DFT results

Mn3Ir(112) surface (#139) by r2SCAN => workfunction 4.25 eV
Co2PdTa4Se12(40-1) surface (#12), no spin by r2SCAN+rVV10 => workfunction 5.27 eV
NdW2O7(100) surface (#63) by r2SCAN => workfunction 6.20 eV
Nd2Fe3CoSi4(010) surface (#21) by r2SCAN => workfunction 2.11 eV
MnFe(11-20) surface (#166) by r2SCAN => workfunction 3.84 eV
Ti2MoFe6 (I41/amd), (112) surface by r2SCAN => workfunction 3.98 eV
K2Hg3Sn2(0001) surface (#166) by r2SCAN+rVV10 => workfunction 3.05 eV
FeNiGe(100) surface (#63) by r2SCAN => workfunction 4.83 eV